Calculations on Ti₂PtPdSi₄ (space group Pm, #6) with rev-vdW-DF2 yield a density of electronic states g(E) within roughly 0.2 eV on either side of the Fermi level of 0.421 states/eV per atom. With revPBE, we obtain for BaCaNb₂O₆ (space group P4/mmm, #123) (-3% biaxial strain in the (001) plane) (remark: doubtful) a density of electronic states g(E) within roughly 0.2 eV on either side of the Fermi level of 0.250 states/eV per atom. With TPSS, we obtain for MoAg (space group Cmmm, #65) (+1.6% biaxial strain in the (001) plane) a density of electronic states g(E) within roughly 0.2 eV on either side of the Fermi level of 0.786 states/eV per atom, a mean Fermi speed of 5.287 10⁵ m/s, an E_strain of 8.712 meV per atom and a half-trace of the in-plane stress tensor (compression negative) of 5.271 GPa. Calculations on Ta₂WCN₂ (space group Pm, #6) with SCAN yield a density of electronic states g(E) within roughly 0.2 eV on either side of the Fermi level of 0.134 states/eV per atom.